Formula, Symmetry, System, Method, Electron work function [eV]
Fe3Al2Si, P63/mmc, "(10-10) surface, 4.1 Å film", r²SCAN, 4.46